Computed values

- CaPbNb<sub>2</sub>O<sub>6</sub> (P4mm, no. 99): DFT (PBEsol) lattice constant a 4.019 Å, lattice constant c 8.046 Å, density 6.760 g/cm³, mean distance to the nearest neighbour 2.122 Å
- Mg8S4Se3Te (P3m1), +1.5% biaxial strain in the (0001) plane: DFT (PBE) lattice constant a 4.236 Å, lattice constant c 26.98 Å, density 2.722 g/cm³, mean distance to the nearest neighbour 2.529 Å, shortest distance from S to its first shell of neighbours 2.451 Å, longest distance from S to its first shell of neighbours 2.543 Å